{"compound": "CsYO₂", "space_group": "R3̄m", "method": "PET-MAD-S 1.6 (machine-learned potential)", "B0 [GPa]": 82}
{"compound": "Cd₄Pb₂Se₃STe₂", "space_group": "C2", "method": "SevenNet-l3i5 (machine-learned potential)", "formation energy [eV atom⁻¹]": -0.48}